Simulation summary

[DFT (PBE)] Hg2P3Cl in C2/c, (001) surface, 7.5 Å film (remark: doubtful: it includes the strain energy of another functional's geometry): surface energy γ = 0.59 J/m²
[SCAN] Al2 In3 P4 Sb1 in Cm, (010) facet, 6.2 Å thin film (remark: doubtful: it includes the strain energy of another functional's geometry): surface energy γ = 0.76 J/m²
[DFT-LDA] C1 Li2 Sr2 Te1 in Pmn2₁, (100) facet, 8.2 Å thin film (remark: doubtful: it includes the strain energy of another functional's geometry): surface energy γ = 0.54 J/m²
[DFT-LDA] L11 NiCu in R3̄m, (101̄0) facet, 4.9 Å thin film: surface energy γ = 2.55 J/m²
[DFT (PBEsol)] intermetallic NaPb in P4/mmm, (110) facet, 7.1 Å thin film: surface energy γ = 0.44 J/m²
[PET-OMAD-S (machine-learned potential)] Nb2WCN2 in P3m1, (11-20) surface, 8.8 Å film: surface energy γ = 3.09 J/m²
[DFT (r2SCAN)] Al2 As3 In3 P2 in Cm, (010) facet, 8.3 Å thin film: surface energy γ = 0.72 J/m²
[MACE-MPA-0 (machine-learned potential)] Cs2PtC2 in P-3m1, (11-20) surface, 8.6 Å film: surface energy γ = 0.30 J/m²
[DFT-LDA] ordered PtGe₀.₅Si₀.₅ in P2₁/c, (001) facet, 3.7 Å thin film (remark: doubtful: it includes the strain energy of another functional's geometry): surface energy γ = 1.22 J/m²
[DFT (PBE)] Ge1 Si1 Ti1 in Fdd2, (100) facet, 4.9 Å thin film: surface energy γ = 1.13 J/m²
[SevenNet-l3i5 (machine-learned potential)] yttrium indium nitride (YIn₂N₃) in Immm, (001) facet, 14.9 Å thin film: surface energy γ = 1.60 J/m²
[PET-OMAD-S (machine-learned potential)] lautite (CuAsS), (100) facet, 22.5 Å thin film: surface energy γ = 0.43 J/m²
[MACE-MPA-0 (machine-learned potential)] chalcopyrite CuAlS₂, (110) facet, 3.8 Å thin film: surface energy γ = 0.41 J/m²
[DFT (PBEsol)] Cu1 P1 Si1 Zr1 in P4/nmm, (100) facet, 7.1 Å thin film: surface energy γ = 2.01 J/m²
[PET-MAD-S 1.6 (machine-learned potential)] AlGaN2 in P3m1, (11-20) surface, 7.9 Å film: surface energy γ = 2.18 J/m²
[LAK] Ge1 Mg1 N2 in P3m1, (112̄0) facet, 9.6 Å thin film (remark: doubtful: it includes the strain energy of another functional's geometry): surface energy γ = 1.26 J/m²